| Compound | Space group | Functional | dE_g/dP [meV/GPa] | Calculated band-gap deformation potential dE_g/d ln V [eV] | Calculated dE_g^dir/d ln V [eV] | Logarithmic volume derivative of the magnetic moment | Modulus of hydrostatic compression [GPa] |
|---|---|---|---|---|---|---|---|
| Co2K4Rb2O5 | P42/mnm, No. 136 | r²SCAN+U | 86.5 | -3.51 | -3.50 | 0.10 | 40.6 |